Simulation summary

Within G0W0@ωB97X-D3(BJ)//ωB97X-D3(BJ), gaseous Co(CO)2(NO) (name: dicarbonyl(nitrosyl)cobalt) (remark: not checked against measurements; spin-contaminated) is found to have a binding energy of occupied level 7 (counted from the highest, with levels of like energy grouped) of 9.6 eV, a binding energy of occupied level 8 (counted from the highest, with levels of like energy grouped) of 9.9 eV, a binding energy of occupied level 9 (counted from the highest, with levels of like energy grouped) of 10.4 eV, a binding energy of occupied level 10 (counted from the highest, with levels of like energy grouped) of 14.7 eV, a binding energy of occupied level 11 (counted from the highest, with levels of like energy grouped) of 14.8 eV and a binding energy of occupied level 12 (counted from the highest, with levels of like energy grouped) of 15.3 eV. Within G0W0@ωB97X-D3(BJ)//ωB97X-D3(BJ), gaseous TaCpCl4 (name: tetrachloro(cyclopentadienyl)tantalum) (remark: not checked against measurements) is found to have a binding energy of occupied level 7 (counted from the highest, with levels of like energy grouped) of 13.0 eV, a binding energy of occupied level 8 (counted from the highest, with levels of like energy grouped) of 13.3 eV, a binding energy of occupied level 9 (counted from the highest, with levels of like energy grouped) of 14.7 eV, a binding energy of occupied level 10 (counted from the highest, with levels of like energy grouped) of 15.4 eV, a binding energy of occupied level 11 (counted from the highest, with levels of like energy grouped) of 15.4 eV and a binding energy of occupied level 12 (counted from the highest, with levels of like energy grouped) of 19.1 eV. gaseous Rh(iPr-amd)(CO)2 (name: dicarbonyl(N,N'-diisopropylacetamidinato)rhodium) was studied in G0W0@ωB97X-D3(BJ)//ωB97X-D3(BJ) (remark: not checked against measurements), where its binding energy of occupied level 7 (counted from the highest, with levels of like energy grouped) equals 10.9 eV, its binding energy of occupied level 8 (counted from the highest, with levels of like energy grouped) equals 11.6 eV, its binding energy of occupied level 9 (counted from the highest, with levels of like energy grouped) equals 12.2 eV, its binding energy of occupied level 10 (counted from the highest, with levels of like energy grouped) equals 12.5 eV, its binding energy of occupied level 11 (counted from the highest, with levels of like energy grouped) equals 12.8 eV and its binding energy of occupied level 12 (counted from the highest, with levels of like energy grouped) equals 13.7 eV. gaseous Pt(MeCp)Me3 (name: trimethyl(methylcyclopentadienyl)platinum) was studied in G0W0@ωB97X-D3(BJ)//ωB97X-D3(BJ) (remark: not checked against measurements), where its binding energy of occupied level 7 (counted from the highest, with levels of like energy grouped) equals 13.1 eV, its binding energy of occupied level 8 (counted from the highest, with levels of like energy grouped) equals 13.8 eV, its binding energy of occupied level 9 (counted from the highest, with levels of like energy grouped) equals 13.9 eV, its binding energy of occupied level 10 (counted from the highest, with levels of like energy grouped) equals 14.1 eV, its binding energy of occupied level 11 (counted from the highest, with levels of like energy grouped) equals 14.4 eV and its binding energy of occupied level 12 (counted from the highest, with levels of like energy grouped) equals 14.8 eV. gaseous BF3(NH3) (name: amminetrifluoroboron) was studied in G0W0@ωB97X-D3(BJ)//ωB97X-D3(BJ), where its binding energy of occupied level 7 (counted from the highest, with levels of like energy grouped) equals 19.6 eV and its binding energy of occupied level 8 (counted from the highest, with levels of like energy grouped) equals 19.7 eV. Within G0W0@ωB97X-D3(BJ)//ωB97X-D3(BJ), gaseous Cu(acac)(CO) (name: (acetylacetonato)(carbonyl)copper) (remark: not checked against measurements) is found to have a binding energy of occupied level 7 (counted from the highest, with levels of like energy grouped) of 10.8 eV, a binding energy of occupied level 8 (counted from the highest, with levels of like energy grouped) of 10.9 eV, a binding energy of occupied level 9 (counted from the highest, with levels of like energy grouped) of 12.3 eV, a binding energy of occupied level 10 (counted from the highest, with levels of like energy grouped) of 12.9 eV, a binding energy of occupied level 11 (counted from the highest, with levels of like energy grouped) of 13.5 eV and a binding energy of occupied level 12 (counted from the highest, with levels of like energy grouped) of 13.7 eV. Within G0W0@ωB97X-D3(BJ)//ωB97X-D3(BJ), gaseous MnCp2 (name: bis(cyclopentadienyl)manganese) (remark: not checked against measurements; a ground state's spin is unsure) is found to have a binding energy of occupied level 7 (counted from the highest, with levels of like energy grouped) of 12.4 eV, a binding energy of occupied level 8 (counted from the highest, with levels of like energy grouped) of 13.0 eV, a binding energy of occupied level 9 (counted from the highest, with levels of like energy grouped) of 13.7 eV, a binding energy of occupied level 10 (counted from the highest, with levels of like energy grouped) of 13.7 eV, a binding energy of occupied level 11 (counted from the highest, with levels of like energy grouped) of 17.4 eV and a binding energy of occupied level 12 (counted from the highest, with levels of like energy grouped) of 17.9 eV. Within G0W0@ωB97X-D3(BJ)//ωB97X-D3(BJ), gaseous MoMe(CO)3 (name: tricarbonyl(methyl)molybdenum) (remark: not checked against measurements) is found to have a binding energy of occupied level 7 (counted from the highest, with levels of like energy grouped) of 14.9 eV, a binding energy of occupied level 8 (counted from the highest, with levels of like energy grouped) of 15.3 eV, a binding energy of occupied level 9 (counted from the highest, with levels of like energy grouped) of 15.7 eV, a binding energy of occupied level 10 (counted from the highest, with levels of like energy grouped) of 15.9 eV, a binding energy of occupied level 11 (counted from the highest, with levels of like energy grouped) of 18.6 eV and a binding energy of occupied level 12 (counted from the highest, with levels of like energy grouped) of 18.9 eV. gaseous Mo(CO)(NO) (name: carbonyl(nitrosyl)molybdenum) was studied in G0W0@ωB97X-D3(BJ)//ωB97X-D3(BJ) (remark: not checked against measurements; a ground state's spin is unsure), where its binding energy of occupied level 7 (counted from the highest, with levels of like energy grouped) equals 14.3 eV, its binding energy of occupied level 8 (counted from the highest, with levels of like energy grouped) equals 14.6 eV, its binding energy of occupied level 9 (counted from the highest, with levels of like energy grouped) equals 14.9 eV, its binding energy of occupied level 10 (counted from the highest, with levels of like energy grouped) equals 15.3 eV, its binding energy of occupied level 11 (counted from the highest, with levels of like energy grouped) equals 16.0 eV and its binding energy of occupied level 12 (counted from the highest, with levels of like energy grouped) equals 17.9 eV. Within G0W0@ωB97X-D3(BJ)//ωB97X-D3(BJ), gaseous RhO2 (name: rhodium dioxide) (remark: not checked against measurements) is found to have a binding energy of occupied level 7 (counted from the highest, with levels of like energy grouped) of 13.3 eV, a binding energy of occupied level 8 (counted from the highest, with levels of like energy grouped) of 15.5 eV, a binding energy of occupied level 9 (counted from the highest, with levels of like energy grouped) of 15.6 eV, a binding energy of occupied level 10 (counted from the highest, with levels of like energy grouped) of 15.8 eV, a binding energy of occupied level 11 (counted from the highest, with levels of like energy grouped) of 16.1 eV and a binding energy of occupied level 12 (counted from the highest, with levels of like energy grouped) of 16.8 eV. Within G0W0@ωB97X-D3(BJ)//ωB97X-D3(BJ), gaseous W(CO)4(NCMe) (name: (acetonitrile)tetracarbonyltungsten) (remark: not checked against measurements) is found to have a binding energy of occupied level 7 (counted from the highest, with levels of like energy grouped) of 14.2 eV, a binding energy of occupied level 8 (counted from the highest, with levels of like energy grouped) of 14.9 eV, a binding energy of occupied level 9 (counted from the highest, with levels of like energy grouped) of 15.2 eV, a binding energy of occupied level 10 (counted from the highest, with levels of like energy grouped) of 15.6 eV, a binding energy of occupied level 11 (counted from the highest, with levels of like energy grouped) of 15.7 eV and a binding energy of occupied level 12 (counted from the highest, with levels of like energy grouped) of 15.9 eV. gaseous Mn(CO)3 (name: tricarbonylmanganese) was studied in G0W0@ωB97X-D3(BJ)//ωB97X-D3(BJ) (remark: not checked against measurements), where its binding energy of occupied level 7 (counted from the highest, with levels of like energy grouped) equals 9.2 eV, its binding energy of occupied level 8 (counted from the highest, with levels of like energy grouped) equals 14.2 eV, its binding energy of occupied level 9 (counted from the highest, with levels of like energy grouped) equals 14.6 eV, its binding energy of occupied level 10 (counted from the highest, with levels of like energy grouped) equals 14.9 eV, its binding energy of occupied level 11 (counted from the highest, with levels of like energy grouped) equals 15.6 eV and its binding energy of occupied level 12 (counted from the highest, with levels of like energy grouped) equals 16.1 eV.